Computed values

At the optB88-vdW level, BaRh$_2$Mg$_3$ (No. 191) shows a density of states within about 0.2 eV of the Fermi level of 0.467 states/eV per atom.
According to PET-MAD-S 1.6 (machine-learned potential), Nb$_6$AlIn$_2$C$_3$ (No. 8) has a transverse speed of sound in a polycrystal of 3.365 km/s and an elastic Debye temperature of 448.1 K.
At the PET-MAD-S 1.6 (machine-learned potential) level, Ca3AlN3 (P4/mmm) shows a lowest optical phonon at the zone centre (negative if imaginary) of 121.0 cm⁻¹.
According to GGA-PBEsol, MgLaNO (No. 123) has an elastic constant C44 of 83.38 GPa, a Poisson's ratio (Hill average) of 0.263, a longitudinal speed of sound in a polycrystal of 6.444 km/s, a transverse speed of sound in a polycrystal of 3.657 km/s and an elastic Debye temperature of 490.1 K.
According to r²SCAN, Pd$_3$Al (No. 221) (fixed Pd$_3$In cell) has a density of states within about 0.2 eV of the Fermi level of 0.798 states/eV per atom and a mean Fermi velocity of 3.469 10⁵ m/s.
According to PBEsol+D3(BJ), MgCu2GeTe4 (I-42m) (+1.5% biaxial strain in the (001) plane) has a volume of 27.1 Å³/atom.
According to r²SCAN, tetragonal Cs₂PoBrCl₅ (I4mm) has a mean electron effective mass of 0.65 m_e.
According to TASK, GeSiO$_4$ (No. 65) has a computed smallest direct gap of 4.962 eV.
According to GAM, AgAl$_7$ (No. 47) has a computed band gap of 0.00 eV.
At the GGA-PBEsol level, CuPS$_3$ (No. 136) (P = 8 GPa) (remark: doubtful) shows a static dielectric constant of 12.2.
At the HSE level, Ta$_3$PtB$_4$ (No. 47) (remark: doubtful: it includes the strain energy of another functional's geometry) shows a formation energy of -0.80 eV/atom.
According to GGA-PBEsol, In$_4$GaAlP$_6$ (No. 156) (remark: doubtful) has a static dielectric constant of 12.9.
At the vdW-DF3-opt2 level, Nb$_2$W$_5$ (No. 166) (+1% biaxial strain parallel to (0001)) shows a volume of 16.5 Å³/atom.
At the GGA-PBEsol level, SrAu$_2$PdGe (No. 44) shows a longitudinal speed of sound in a polycrystal of 3.408 km/s, a transverse speed of sound in a polycrystal of 1.511 km/s and an elastic Debye temperature of 185.9 K.
At the HSE level, CsKLi$_4$AsP (No. 25) shows a lowest optical phonon at the zone centre (negative if imaginary) of 49.66 cm⁻¹.
At the HSE06+D3(BJ) level, Bi$_2$Sb$_2$S$_3$ (No. 166) (remark: without LO-TO splitting) shows a highest zone-center phonon frequency of 261 cm-1.